{"compound": "Sr4Sn4O11", "space_group": "P1", "system": "holes in the valence band", "method": "r2SCAN + spin-orbit coupling", "Seebeck coefficient at 300 K (doping 1e+18 per cm³) [μV/K]": 540, "Seebeck coefficient at 300 K (doping 1e+19 per cm³) [μV/K]": 343, "Seebeck coefficient at 300 K (doping 1e+20 per cm³) [μV/K]": 155, "Seebeck coefficient at 300 K (doping 1e+21 per cm³) [μV/K]": 25}
{"compound": "zinc selenide", "space_group": "R3m", "system": "holes in the valence band", "method": "HSE06 + spin-orbit coupling", "Seebeck coefficient at 300 K (doping 1e+18 per cm³) [μV/K]": 482, "Seebeck coefficient at 300 K (doping 1e+19 per cm³) [μV/K]": 292, "Seebeck coefficient at 300 K (doping 1e+20 per cm³) [μV/K]": 129, "Seebeck coefficient at 300 K (doping 1e+21 per cm³) [μV/K]": 34}
{"compound": "monoclinic silver thiocyanate", "method": "r²SCAN", "mean phonon frequency (Ag) [cm-1]": 72, "mean phonon frequency (C) [cm-1]": 744, "mean phonon frequency (N) [cm-1]": 541, "mean phonon frequency (S) [cm-1]": 252}
{"compound": "NaEuAsS4", "space_group": "Ama2", "method": "r²SCAN", "magnetic moment [μB/atom]": 0.00}
{"compound": "beryllium diphosphide", "space_group": "P41212", "system": "300 K", "method": "r²SCAN", "lattice thermal conductivity [W/(m K)]": 60, "isotopically pure lattice thermal conductivity [W/(m K)]": 60, "lattice thermal conductivity in 100 nm grains [W/(m K)]": 16, "lattice thermal diffusivity [mm²/s]": 32, "isochoric heat capacity [MJ/(m³ K)]": 1.86, "heat capacity weighted anharmonic linewidth percent of frequency": 0.27}
{"compound": "Hf2ZrPt4Sb4", "space_group": "I-42m", "method": "HSE06 + spin-orbit coupling", "undoped carriers of each sign (900 K) [per cm³]": 3.1e+16}
{"compound": "Ba2Cu2O5", "space_group": "Pna21", "method": "r²SCAN", "nearest neighbours (Cu–O) [Å]": 1.81, "nearest neighbours (Ba–O) [Å]": 2.57}
{"compound": "ilmenite CdTiO3", "space_group": "R-3", "system": "at 300 K", "method": "r²SCAN", "lattice thermal conductivity [W/(m K)]": 6.1, "isotopically pure lattice thermal conductivity [W/(m K)]": 6.2, "lattice thermal conductivity in 100 nm grains [W/(m K)]": 3.8, "lattice thermal diffusivity [mm²/s]": 2.2, "isochoric heat capacity [MJ/(m³ K)]": 2.74, "heat capacity weighted anharmonic linewidth percent of frequency": 2.9}
{"compound": "Rb2Si4O9", "space_group": "P63/m", "system": "holes in the valence band", "method": "r2SCAN + spin-orbit coupling", "highest power factor over relaxation time (300 K) [×10¹⁰ W/(m K² s)]": 15, "highest power factor over relaxation time (600 K) [×10¹⁰ W/(m K² s)]": 27, "highest power factor over relaxation time (900 K) [×10¹⁰ W/(m K² s)]": 31}
{"compound": "BaScS2F", "space_group": "P4/mmm", "system": "at 600 K", "method": "r²SCAN", "median free path (heat carriers) [nm]": 2.5, "median speed (heat carriers) [km/s]": 3.1, "median lifetime (heat carriers) [ps]": 0.73}
{"compound": "wurtzite gallium phosphide", "space_group": "P63mc", "method": "r²SCAN", "band edge's slope at 300 K (valence edge at a fixed lattice) [meV/K]": 0.12, "band edge's zero point shift (valence edge at a fixed lattice) [meV]": 26, "band edge's shift at 300 K (valence edge at a fixed lattice) [meV]": 50}
{"compound": "FeSi-type ruthenium monosilicide", "space_group": "P213", "system": "holes in the valence band", "method": "HSE06 + spin-orbit coupling", "Seebeck coefficient at 600 K (doping 1e+18 per cm³) [μV/K]": 175, "Seebeck coefficient at 600 K (doping 1e+19 per cm³) [μV/K]": 484, "Seebeck coefficient at 600 K (doping 1e+20 per cm³) [μV/K]": 329, "Seebeck coefficient at 600 K (doping 1e+21 per cm³) [μV/K]": 152}
{"compound": "Ca2PO3N", "space_group": "Pnma", "system": "holes in the valence band", "method": "r2SCAN + spin-orbit coupling", "highest power factor over relaxation time (300 K) [×10¹⁰ W/(m K² s)]": 8.9, "highest power factor over relaxation time (600 K) [×10¹⁰ W/(m K² s)]": 20, "highest power factor over relaxation time (900 K) [×10¹⁰ W/(m K² s)]": 28}
{"compound": "Fe3Al2B2", "space_group": "Cmmm", "method": "r²SCAN", "vibrational free energy (50 K) [meV/atom]": 68, "vibrational free energy (100 K) [meV/atom]": 67, "vibrational free energy (200 K) [meV/atom]": 60, "vibrational free energy (298 K) [meV/atom]": 45, "vibrational free energy (600 K) [meV/atom]": -35, "vibrational free energy (1000 K) [meV/atom]": -197}
{"compound": "Tl3FeCl5", "space_group": "I422", "method": "r2SCAN+U+rVV10", "remark": "has imaginary modes; without LO-TO splitting", "highest zone-center phonon [cm-1]": 304}
{"compound": "Mg3Al2N4", "space_group": "C2/c", "system": "300 K", "method": "r²SCAN", "frequency below which heat is carried (50%) [cm-1]": 98, "frequency below which heat is carried (90%) [cm-1]": 300}